First-principles data

We ran PBE on rhombohedral Al4C3 (R-3m) (+1% uniaxial strain along [0001]) and found that its calculated minimum direct energy gap is 1.992 eV.
We ran SevenNet-0+D3(BJ) (machine-learned potential) on ordered Hf0.25Zr0.75O2 (I-42m) (uniaxial strain ε = +1.5% along [001]) and found that its strain-induced change in total energy is 1.705 meV/atom and its uniaxial stress (+ tensile, − compressive) is 3.175 GPa.
We ran r²SCAN on NiAs-type TiAs (P63/mmc) (+1.6% biaxial strain in the (0001) plane, other dimensions held) (remark: without LO-TO splitting) and found that its highest phonon wavenumber at q = 0 (without LO–TO splitting) is 255 cm⁻¹.
When a 2D sheet of MoS2 (fixed MoSe2 cell) is calculated with MS2 (remark: without LO-TO splitting), the highest phonon wavenumber at q = 0 (without LO–TO splitting) is 460 cm⁻¹.